DFT results

alpha-Al2O3 in R-3c, C on Al's site next to Cl on O's site, charge 0, C1 symmetry, local vibrational mode: the 2nd highest of 2, an asymmetric O-C-O stretch; r²SCAN (remark: its lab check passed, but had no case like this); harmonic vibrational frequency shift on substituting ¹³C for the defect's ¹²C: -19.5 cm^-1; ¹⁶O → ¹⁸O isotope shift of the harmonic frequency for an O atom 1.41 Å from the defect C atom: -9.3 cm^-1
hexagonal gallium mononitride, Al–B defect pair (Al_Ga–B_Ga), charge +1, Cs symmetry, local vibrational mode: the 2nd highest of 10 found about its light atoms; r²SCAN (remark: further local modes may be missing); ¹¹B→¹⁰B isotope shift of the harmonic frequency for the defect's B atom: 29.8 cm^-1
sphalerite zinc telluride, Al–N defect pair (Al_Zn–N_Te), charge 0, C3v symmetry, local vibrational mode: the 2nd highest of 4 found about its light atoms, 2-fold degenerate; r²SCAN (remark: further local modes may be missing); harmonic wavenumber shift Δν for ¹⁵N-for-¹⁴N substitution at the defect's nitrogen atom: -14.0 cm^-1
bixbyite diindium trioxide in Ia-3, no. 206, N–Sn defect pair (N_O–Sn_In), charge 0, C1 symmetry, local vibrational mode: the only one; r²SCAN (remark: its lab check passed, but had no case like this); harmonic wavenumber shift Δν for ¹⁵N-for-¹⁴N substitution at the defect's nitrogen atom: -19.5 cm^-1
zincblende aluminium arsenide in F-43m, no. 216, O–O defect pair (O_As–O_As), charge +2, C2v symmetry, local vibrational mode: the 9th highest of 10 found about its light atoms, in a phonon gap; r²SCAN (remark: its lab check passed, but had no case like this; further local modes may be missing); ¹⁶O → ¹⁸O isotope shift of the harmonic frequency (both defect O atoms substituted): -2.1 cm^-1
4H-carborundum, Ti–N defect pair (Ti_Si–N_i), 4H polytype, charge 0, Cs symmetry, local vibrational mode: the highest of 2, mainly a stretch of C-N; r²SCAN; harmonic wavenumber shift Δν for ¹⁵N-for-¹⁴N substitution at the defect's nitrogen atom: -26.1 cm^-1; ¹²C→¹³C isotope shift of the harmonic frequency for one C atom 1.34 Å from the defect's N: -22.6 cm^-1
HfSiO4 in I41/amd, B on Si's site next to Ti on Hf's site, charge -1, C2v symmetry, local vibrational mode: the 3rd highest of 4, in a phonon gap; r²SCAN (remark: its lab check passed, but had no case like this); ¹¹B→¹⁰B isotope shift of the harmonic frequency for the defect's B atom: 24.3 cm^-1
monoclinic zirconium(IV) oxide, Sc–Si defect pair (Sc_Zr–Si_Zr), charge -1, C1 symmetry, local vibrational mode: the highest of 3; r²SCAN (remark: its lab check passed, but had no case like this); harmonic vibrational frequency shift on substituting ³⁰Si for the defect's ²⁸Si: -10.5 cm^-1; ¹⁶O → ¹⁸O isotope shift of the harmonic frequency for an O atom 1.64 Å from the defect Si atom: -12.3 cm^-1
monoclinic gallium sesquioxide, Be–C defect pair (Be_Ga–C_O), charge +1, at a 4-fold site of Ga, 4-fold site of Ga and a 3-fold site of O, C1 symmetry, local vibrational mode: the highest of 3, mainly a stretch of O-C; r²SCAN (remark: its lab check passed, but had no case like this); harmonic vibrational frequency shift on substituting ¹³C for the defect's ¹²C: -32.6 cm^-1; ¹⁶O → ¹⁸O isotope shift of the harmonic frequency for an O atom 1.27 Å from the defect C atom: -31.8 cm^-1
zinc-blende CdTe in F-43m, Na on Cd's site next to interstitial H, charge 0, C3v symmetry, local vibrational mode: the highest of 4, mainly a stretch of Te-H; r²SCAN; H→D isotope shift of the defect's harmonic vibrational frequency: -603.9 cm^-1; harmonic H/D frequency ratio with the defect's H replaced by D: 1.408
hexagonal La2O3 in P-3m1, Si on La's site next to interstitial H, charge 0, Cs symmetry, local vibrational mode: the 5th highest of 7; r²SCAN (remark: its lab check passed, but had no case like this); H→D isotope shift of the defect's harmonic vibrational frequency: -4.5 cm^-1; harmonic H/D frequency ratio with the defect's H replaced by D: 1.006; harmonic vibrational frequency shift on substituting ³⁰Si for the defect's ²⁸Si: -1.2 cm^-1